First-principles data

## wurtzite gallium nitride (P6₃mc), Ga-site B next to Ga-site Be, charge 0, spin 1/2, about Cs symmetry, nucleus: Ga with 4 N at 1.92 to 2.01 Å, 2.01 Å from the atom with the most spin, mean of 2 alike
hybrid DFT (HSE06) results
remark: the isotropic part lacks core polarization
gallium-69 hyperfine parameter along the principal axis of weakest coupling: -87.3 MHz
⁶⁹Ga principal hyperfine coupling constant (second largest in magnitude): -89.2 MHz
largest-magnitude principal value of the ⁶⁹Ga hyperfine tensor: -92.6 MHz

## β-gallium oxide, Ga-site Zn next to a H interstitial, charge +1, spin 1/2, on the Ga site with 4 O at a mean 1.84 Å, about C1 symmetry, nucleus: Ga with 4 O at 1.81 to 1.91 Å, 1.91 Å from the atom with the most spin
hybrid DFT (HSE06) results
remark: the isotropic part lacks core polarization
gallium-69 hyperfine parameter along the principal axis of weakest coupling: -63.4 MHz
⁶⁹Ga principal hyperfine coupling constant (second largest in magnitude): -64.9 MHz
largest-magnitude principal value of the ⁶⁹Ga hyperfine tensor: -67.2 MHz